First-principles data

## Si$_{5}$CGe$_{4}$ [No. 160], -1% uniaxial strain along [0001]
WC results
N(E) within ~0.2 eV of E$_{F}$: 0.071 states/eV per atom

## FeNi5 [Cmmm]
DFT (LDA) results
N(E) within ~0.2 eV of E$_{F}$: 1.051 states/eV per atom
spin polarization ratio near the Fermi energy: -67.60 %
maximum local spin moment: 2.691 Bohr magnetons

## TaW$_{2}$VP$_{4}$ [No. 5]
hybrid DFT (HSE06) results
N(E) within ~0.2 eV of E$_{F}$: 0.378 states/eV per atom

## MnFe$_{2}$Al$_{3}$ [No. 123]
DFT (r2SCAN) results
remark: doubtful: it relaxed to a cell whose proportions differ from the given one's by over 8%
N(E) within ~0.2 eV of E$_{F}$: 0.708 states/eV per atom
spin polarization ratio near the Fermi energy: -55.87 %
single-crystal elastic constant C11: 25.19 GPa
single-crystal elastic constant C12: 225.6 GPa
single-crystal elastic constant C13: 72.11 GPa
single-crystal elastic constant C33: 170.3 GPa

## NbV$_{2}$In$_{3}$ [No. 12]
HISS results
N(E) within ~0.2 eV of E$_{F}$: 0.401 states/eV per atom

## Cd3N [P-6m2]
PBEsol+SOC results
N(E) within ~0.2 eV of E$_{F}$: 0.541 states/eV per atom

## YMn2Ga2C [P4/mmm, #123]
PBEsol+SOC results
N(E) within ~0.2 eV of E$_{F}$: 0.633 states/eV per atom
maximum local spin moment: 1.184 Bohr magnetons
magnitude of the largest atomic orbital magnetic moment: 0.013 Bohr magnetons

## Zr$_{4}$AlAsN$_{2}$ [No. 187], on the lattice of Ti4AlAsN2
MS-B86bl results
N(E) within ~0.2 eV of E$_{F}$: 0.306 states/eV per atom